Simulation summary

r2SCAN run on MgCu4Zn8 (space group I4/mmm) finished: volume = 13.8 Å³/atom
r2SCAN run on SrPb2NpO8 (space group Cmmm) finished: volume = 15.3 Å³/atom
r2SCAN+rVV10 run on C12H6N2O4Pb (space group Pmn21) finished: volume = 10.3 Å³/atom
r2SCAN run on Y2RuGeSi (space group C2/m) finished: volume = 20.1 Å³/atom
r2SCAN+U+rVV10 run on NaMnIn2Cl5 (space group Cmc21) finished: volume = 26.0 Å³/atom
r2SCAN run on Au8Al2Bi (space group C2/m) finished: volume = 18.5 Å³/atom
r2SCAN run on FeCoPt3 (space group P21/m) finished: volume = 14.0 Å³/atom
r2SCAN run on Ti6Ir5Pd (space group C2/m) finished: volume = 14.9 Å³/atom
r2SCAN run on Li2Pd3Ag4 (space group C2/m) finished: volume = 15.6 Å³/atom
r2SCAN run on AgInGeO4 (space group I-4) finished: volume = 16.4 Å³/atom
r2SCAN run on YAg2SnSe4 (space group P2/m) finished: volume = 23.7 Å³/atom
r2SCAN+U run on FeTi4(PO4)6 (space group C2) finished: volume = 12.7 Å³/atom
r2SCAN run on LaNi2In2 (space group C2/m) finished: volume = 20.5 Å³/atom
r2SCAN run on CaMn2P2 (space group I4/mmm) finished: volume = 18.3 Å³/atom
r2SCAN+rVV10 run on K2MoOS3 (space group Pnma) finished: volume = 25.1 Å³/atom
r2SCAN run on NiAu14In (space group Amm2) finished: volume = 17.3 Å³/atom